Q: What does RPBE ΔSCF on r2SCAN+rVV10 geometries give for a Br atom (bonded to Ti, and to 2 Cu of the surface; one of 2 alike) of intact adsorbed TiBr4 on pristine Cu(111) (areal coverage of 1.14 per square nanometer) (remark: its lab check passed, but had no case like this)?
A: The bromine 3d5/2 electron binding energy below the Fermi level after calibration against a single experimental peak is 69.10 eV.